Calculated properties

Formula & Symmetry & System & Functional & Energy relative to the Pmm2 ordering with 25% unlike pairs [meV/atom] \\
\hline
NbTaN$_2$ & Pmm2 & Pmm2 order with 33% unlike pairs & SevenNet-0 (machine-learned potential) & -2.307 \\
Nb$_2$SeS & Pmm2 & Pmm2 order with 50% unlike pairs & RPA@r²SCAN & -26.38 \\